Simulation summary

We ran rev-vdW-DF2 on B absorbed interstitially just beneath the NiSi(111) surface with Ni/Si termination (axes b < a < c, 1.3 B atoms/nm², most stable site up to 2.15 Å deep) and found that its maximum host-atom displacement Δr$_{max}$ is 0.40 Å and its host strain energy E$_{strain}$ is 0.64 eV.
We ran DFT (PBEsol) on rutile TiO2 with 4 interstitial H and 1 Ti vacancy in 16 formula units (most stable of the configurations tested, unstressed, monoclinic Cm, axes as in ideal rutile with a ≤ b) (remark: not checked against measurements; functionals disagree on whether it's polar; undoped rutile TiO2 comes out much too soft; includes local shifts around the defects) and found that its mean Ti polar displacement ⟨u$_a$⟩ is 0.001 Å, its average polar displacement of Ti along b is 0.001 Å and its c component of the average Ti polar displacement is 0.009 Å.
We ran ωB97M-V//ωB97X-D3(BJ) on the gas-phase dissociative electron attachment e⁻ + GeMeEt → GeMe⁻ + C2H5 (remark: not checked against measurements) and found that its thermochemical reaction threshold ΔE(0 K) is 1.84 eV.
We ran transition-state theory on optB88-vdW//r²SCAN+rVV10 on the reaction O-H* + Mo(C6H6)2 → O-Mo(C6H6)(C6H6·H)* at a full inhibitor layer of bis(dimethylamino)dimethylsilane (bound by SiMe2(NMe2)2 + H* → SiC4H12N* + C2H7N; 2.1 per nm²) on amorphous SiO$_2$ film surface with an areal OH density of 4.1/nm² (at a gas pressure of 10 Pa, in a 1.45 nm² simulation cell) (remark: not checked against measurements; one patch of a glass that a learned potential made; the slab has a lower form; with estimated vibrations) and found that its log10[k(250 °C)/s⁻¹] for the adsorbed precursor state reacting is -9.8.
We ran r²SCAN+rVV10 on clean p(2×2) Si(100) with tilted (buckled) surface dimers and adsorbed BF$_3$ (associative (non-dissociative) adsorption at 0.85 nm⁻²) (remark: at best metastable, as a reacted form is lower in r2SCAN+rVV10) and found that its surface distortion energy is 0.04 eV, its ΔE$_{def}$ of the adsorbate is 0.77 eV, its adsorbate-surface interaction energy relative to the deformed fragments is -1.15 eV, its nonlocal dispersion component of E$_{ads}$ is -0.14 eV, its zero-point energy change upon adsorption (ΔZPE) is -0.02 eV and its highest harmonic wavenumber of the adsorbate is 1280 1/cm.
When N(CH$_3$)$_2$* + SiCl$_2$* formation from SiCl$_2$N(CH$_3$)$_2$* on the (210) plane of TiSi with a terminating Si layer (unit cell edges b < c < a) is calculated with harmonic transition-state theory on r²SCAN+rVV10//rev-vdW-DF2 (remark: the same calculation in rev-vdW-DF2 missed its lab check on barriers), the decadic logarithm of the forward rate coefficient in s⁻¹ at 200 °C is 4.8, the decadic logarithm of the forward rate coefficient in s⁻¹ at 300 °C is 6.4, the decadic logarithm of the forward rate coefficient in s⁻¹ at 400 °C is 7.5 and the 300 °C reverse rate constant per site at unit coverages, log10(k/s⁻¹) is 10.1.
When the reaction Al(CH3CH(CH3)O)Cl2* → AlCl2* + CH3CH(CH3)O* on Al-terminated Al3Ti(110) is calculated with optB88-vdW//rev-vdW-DF2 (remark: the same calculation in rev-vdW-DF2 missed its lab check), the intrinsic activation energy of the surface step, from the adsorbed reactant is 0.89 eV and the energy of the activated complex relative to the reactant in the gas phase is -1.83 eV.
When the transition-state structure for vapor-phase formation of CH$_3$C(O)OSiH$_2$NHSiH$_2$NH$_2$ from CH$_3$C(O)OH and cyclo-(NHSiH$_2$NHSiH$_2$) (singlet path; second reactant: a molecular model of a silazane ring of two Si; surface modeled: silicon nitride) is calculated with ωB97X-D3(BJ), the magnitude of ν$_{imag}$ is 872 1/cm and the Hirshfeld charge of the first reactant fragment is -0.03 e.
We ran ωB97M-V/C-PCM//B3LYP-D4 on the aqueous oxidation of the Si-Si bond of Si(OSiH3)2(SiH3)-SiH3 (a cluster model of silicon under its native oxide) by H2O2 (3 more waters included explicitly, 1 mol dm⁻³ etchant, oxidation proceeds stepwise) (remark: this method missed its lab check) and found that its Gibbs free energy barrier at 25 °C (largest rise from the reactants or any preceding minimum) is 113.1 kJ mol⁻¹ and its log₁₀(k$_{TST}$/s⁻¹) per bond (25 °C, [etchant] = 1 M) is -7.0.
We ran ωB97X-D3(BJ) on gaseous SiClBrI⁺ (singlet, cation of: bromochloroiodosilyl radical) and found that its vibrational wavenumber in the harmonic approximation (mode 1 out of 6, lowest first) is 108 1/cm, its vibrational wavenumber in the harmonic approximation (mode 2 out of 6, lowest first) is 142 1/cm, its vibrational wavenumber in the harmonic approximation (mode 3 out of 6, lowest first) is 205 1/cm, its vibrational wavenumber in the harmonic approximation (mode 4 out of 6, lowest first) is 303 1/cm, its vibrational wavenumber in the harmonic approximation (mode 5 out of 6, lowest first) is 600 1/cm and its vibrational wavenumber in the harmonic approximation (mode 6 out of 6, lowest first) is 707 1/cm.
We ran DFT (r2SCAN) on SiGe (F-43m) with 6.25% of the Si atoms replaced by Sb (1.5×10²¹ cm⁻³) (ordered alloy at its undoped r2SCAN lattice constants, regularly spaced neutral dopants with local -43m symmetry) (remark: not checked against measurements) and found that its average Sb nearest-neighbor distance is 2.614 Å, its magnitude of the Sb off-centring from the lattice site is 0.00 Å and its average nearest-neighbor distance of the replaced atom in the undoped crystal is 2.402 Å.
When an O atom (bonded to 3 In and 1 Zn; 3.24 Å from the defect) at an O vacancy (charge 0; the missing O was bonded to 1 In and 3 Zn; nearest metals Zn at 1.5 Å, Zn at 1.7 Å, Zn at 1.7 Å, Zn at 2.7 Å and In at 3.0 Å) in amorphous In-Zn oxide (In:Zn = 1:1) is calculated with DFT (r2SCAN) (remark: not checked against measurements; a learned potential made the glass; it may ionize in a larger cell; includes a lasting rearrangement of the glass; with the core hole its sign may differ), the O 1s BE shift (initial state only) vs. mean O BE of the defect-free film is 0.28 eV and the initial-state contribution to the O 1s binding energy shift, referenced to the same atom with no defect present is -0.13 eV.
When the gas-phase dissociative ionization e⁻ + Rh(acac)(chd) → Rh(chd)⁺ + acac + 2 e⁻ (acac: acetylacetonato, chd: 1,3-cyclohexadiene) is calculated with B2GP-PLYP-D3(BJ)//ωB97X-D3(BJ) (remark: not checked against measurements), the thermochemical reaction threshold ΔE(0 K) is 10.45 eV.
When gaseous SnMe(OMe) (name: methoxo(methyl)tin) is calculated with ωB97M-V//ωB97X-D3(BJ), the Sn-centred 5p character of the orbital holding the additional electron in the structurally relaxed anion is 92 % and the root-mean-square radius of the excess electron's orbital at the optimized anion geometry is 2.2 Å.
We ran ωB97M-V without VV10//ωB97X-D3(BJ) on gaseous GaCl(AsH3) (name: (arsine)chlorogallium) (remark: not checked against measurements) and found that its mean static electronic polarisability is 12.9 Å³.
We ran ωB97X-D3(BJ) on the gas-phase silylation TS for AlH(CH$_3$)$_2$ + SiHCl$_3$ → AlH(SiCl$_3$)(CH$_3$) + CH$_4$ (singlet PES) and found that its magnitude of ν$_{imag}$ is 1327 1/cm, its Al···H separation in the additional bonding contact between the reactants is 1.67 Å, its Mayer bond order of the additional Al–H bond between the two reactants is 0.28 and its Hirshfeld charge of the first reactant fragment is 0.05 e.